Calculated properties

crystal	case	functional	remark	log10 k_fwd (k_fwd in s⁻¹, adsorbed reactant) at 250 °C
bare (111) face of copper	reaction [C6H6N]* + RuCp2 → C5H5* + [C6H6N]Ru(C5H5) (RuCp2 = bis(cyclopentadienyl)ruthenium) at a full inhibitor layer of aniline (bound by aniline → C6H6N* + ½ H2; 5.4 per nm²), 1.48 nm² slab cell, gas phase at 10 Pa	transition-state theory on optB88-vdW//r²SCAN+rVV10	not checked against measurements; a higher saddle may lie on the way; a surface atom is drawn up, over an unknown barrier; an inhibitor lifts off the surface, over an unknown barrier; from a constrained structure, not a true saddle; includes a rearrangement of the surface; the products lie above the transition state; the top may be a constrained point on the way into the layer; with estimated vibrations	-17.4
amorphous SiO2 with 4.1 OH per nm²	reaction [C11H19O2]* + Hf(NMe2)4 → NMe2* + [C11H19O2]Hf(NMe2)3 (Hf(NMe2)4 = tetrakis(dimethylamido)hafnium) at a full inhibitor layer of 2,2,6,6-tetramethyl-3,5-heptanedione (enol) (bound by Hthd + OH* → C11H19O2* + H2O; 1.4 per nm²), 1.45 nm² cell, gas at 10 Pa	transition-state theory on rev-vdW-DF2//r²SCAN+rVV10	not checked against measurements; a higher saddle may lie on the way; one patch of a glass that a learned potential made; the reference layer relaxed to a lower form; the slab has a lower form; with estimated vibrations	-22.4
bare Mo(110)	reaction [C4H9S]* + Hf(NMe2)4 → NMe2* + [C4H9S]Hf(NMe2)3 (Hf(NMe2)4 = tetrakis(dimethylamido)hafnium) at a full inhibitor layer of butanethiol (bound by BuSH → C4H9S* + ½ H2; 5.9 per nm²), less one molecule per cell,, 1.54 nm² cell, gas at 10 Pa	transition-state theory on rev-vdW-DF2//r²SCAN+rVV10	not checked against measurements; from a constrained structure, not a true saddle; with estimated vibrations	-43.5
bare (110) face of tungsten	reaction HfCp(NMe2)3 → Hf(NMe2)3* + C5H5* (HfCp(NMe2)3 = (cyclopentadienyl)tris(dimethylamido)hafnium), 1.13 nm² slab cell, gas phase at 10 Pa	transition-state theory on rev-vdW-DF2//r²SCAN+rVV10	this method missed its lab check on sticking probabilities; a higher saddle may lie on the way; crowded by its periodic images; the adsorbed molecule has a nearly broken bond; the saddle may be that of another motion; with estimated vibrations	-1.7
amorphous HfO2 surface bearing 6.7 OH groups per nm²	reaction O-H* + Hf(MeCp)2Me(OMe) → O-Hf(MeCp)2(OMe)* + CH4 (Hf(MeCp)2Me(OMe) = methoxo(methyl)bis(methylcyclopentadienyl)hafnium) at a full inhibitor layer of acetic acid (bound by AcOH + OH* → C2H3O2* + H2O; 6.7 per nm²), less one molecule per cell,, 1.19 nm² slab cell, gas phase at 10 Pa	transition-state theory on optB88-vdW//r²SCAN+rVV10	not checked against measurements; a lower path may exist; a spectator ligand has slipped on or left its metal; a surface atom is drawn up, over an unknown barrier; an unconfirmed saddle; one patch of a glass that a learned potential made; with estimated vibrations	-5.8
amorphous TiO2 surface bearing 4.1 OH groups per nm²	reaction Hf(NMe2)4 → Hf(NMe2)3* + NMe2* (Hf(NMe2)4 = tetrakis(dimethylamido)hafnium), 1.46 nm² slab cell, gas phase at 10 Pa	transition-state theory on rev-vdW-DF2//r²SCAN+rVV10	this method missed its lab check on sticking probabilities; one patch of a glass that a learned potential made; with estimated vibrations	7.4
hydroxylated monoclinic ZrO2(-111) with 4.5 bridging OH nm⁻²	reaction Si(nPr)(OMe)3 → Si(nPr)(OMe)2* + OMe* (Si(nPr)(OMe)3 = trimethoxy(propyl)silane), 1.33 nm² slab cell, gas phase at 10 Pa	transition-state theory on ωB97M-V//r²SCAN+rVV10	r2SCAN+rVV10 missed its lab check on sticking probabilities; includes a rearrangement of the surface; with estimated vibrations	7.1
bare (0001) face of ruthenium	reaction [C6H6N]* + Hf(MeCp)2Me(OMe) → Me* + [C6H6N]Hf(MeCp)2(OMe)* (Hf(MeCp)2Me(OMe) = methoxo(methyl)bis(methylcyclopentadienyl)hafnium) at a full inhibitor layer of aniline (bound by aniline → C6H6N* + ½ H2; 1.9 per nm²), 1.57 nm² slab cell, gas phase at 10 Pa	transition-state theory on optB88-vdW//r²SCAN+rVV10	not checked against measurements; with estimated vibrations	5.0
NH2/NH-terminated amorphous Si3N4 (4.3 NH2/nm², 4.3 NH/nm²)	reaction RuO4 → RuO4* (in which the surface's Si-N bond parts) at a full inhibitor layer of acetylacetone (enol) (bound by Hacac + NH2* → C5H7O2* + NH3; 3.4 per nm²), 1.16 nm² slab cell, gas phase at 10 Pa	transition-state theory on rev-vdW-DF2//r²SCAN+rVV10	not checked against measurements; from a constrained structure, not a true saddle; its edge-sharing tetrahedra may be unusually reactive; one patch of a glass that a learned potential made; the slab has a lower form; with estimated vibrations	-17.0
amorphous Al2O3 surface bearing 7.2 OH groups per nm²	reaction O-H* + Mo(NtBu)2(NMe2)2 → O-Mo(NtBu)2(NMe2)* + HNMe2 (Mo(NtBu)2(NMe2)2 = bis(tert-butylimido)bis(dimethylamido)molybdenum) at a full inhibitor layer of aniline (bound by aniline + OH* → C6H6N* + H2O; 4.5 per nm²), less one molecule per cell,, 1.11 nm² slab cell, gas phase at 10 Pa	transition-state theory on optB88-vdW//r²SCAN+rVV10	not checked against measurements; crowded by its periodic images; from a constrained structure, not a true saddle; one patch of a glass that a learned potential made; the slab has a lower form; with estimated vibrations	-48.9
clean (100)-oriented TiN surface	reaction RuCp2 → C10H9Ru* + H* (by C-H scission, with the H going to the surface's N; RuCp2 = bis(cyclopentadienyl)ruthenium) at a full inhibitor layer of butanethiol (bound by BuSH → C4H9S* + ½ H2; 5.6 per nm²), 1.78 nm² slab cell, gas phase at 10 Pa	transition-state theory on optB88-vdW//r²SCAN+rVV10	not checked against measurements; from a constrained structure, not a true saddle; the inhibitors move aside, over an unknown barrier; the reference layer relaxed to a lower form; with estimated vibrations	-50.5
Si(100)-(2×1), with one H on each dimer atom	reaction Si-H* + HfI4 → Si-HfI3* + HI, 1.18 nm² cell, gas at 10 Pa	transition-state theory on HSE06-D3(BJ)//r²SCAN+rVV10	r2SCAN+rVV10 missed its lab check on sticking probabilities; with estimated vibrations	-1.9